DFT results

Ag2Cu3InSn2 (Pm), +1.5% shear strain between [001] and [010]; DFT (PBE); density of electronic states g(E) within roughly 0.2 eV on either side of the Fermi level: 0.351 states/eV per atom; E(ε) − E(0): 0.329 meV atom⁻¹; shear component of the stress tensor: 0.376 GPa
ScGe2SbTe5 (P3m1), -0.75% biaxial strain in the (0001) plane; HSEsol; calculated minimum direct energy gap: 0.664 eV
Y2MnCoO6 (P-6m2), +1% biaxial strain in the (11-20) plane; DFT (PBEsol) (remark: not the ground state); density of electronic states g(E) within roughly 0.2 eV on either side of the Fermi level: 0.430 states/eV per atom; degree of spin polarisation around EF: -69.88 %; highest spin magnetic moment among all atomic sites: 3.023 Bohr magnetons; E(ε) − E(0): 1.942 meV atom⁻¹; average of the two in-plane principal stresses (tension taken as positive): 2.581 GPa
MgMnSeTe (Pm); PET-OMat-S (machine-learned potential); lowest optical phonon frequency at Γ (imaginary shown as negative): 45.43 1/cm
Sn7Si5 (C2); DFT (PBEsol); calculated minimum direct energy gap: 0.211 eV
GeBi2Te4 (R-3m), +2% biaxial strain in the (0001) plane, other dimensions held; GFN1-xTB (tight binding); E(ε) − E(0): 8.671 meV atom⁻¹; average of the two in-plane principal stresses (tension taken as positive): 2.220 GPa
ordered AlSb0.25As0.75 (Pmm2); DFT (PBEsol); bulk elastic modulus: 66 GPa
ordered Zr0.25Ti0.75Si (P21/m), +1.5% uniaxial strain along [010]; DFT (PBEsol); E(ε) − E(0): 2.130 meV atom⁻¹; uniaxial tensile stress (negative in compression): 3.071 GPa
beta-pyrochlore CsOs2O6, -1.5% biaxial strain in the (001) plane; r2SCAN meta-GGA; density of electronic states g(E) within roughly 0.4 eV on either side of the Fermi level: 0.591 states/eV per atom; E(ε) − E(0): 6.009 meV atom⁻¹; average of the two in-plane principal stresses (tension taken as positive): -4.196 GPa
Zr5Al2C3 (R-3m), -1.6% uniaxial strain along [0001]; DFT (PBEsol); calculated band-gap energy: 0.00 eV
ZrTiSi4 (F222), +2% uniaxial strain along [001]; DFT (PBEsol); volume: 15.3 Å^3/atom
HfVGa4 (Pmmm); DFT (PBE); volume: 16.7 Å^3/atom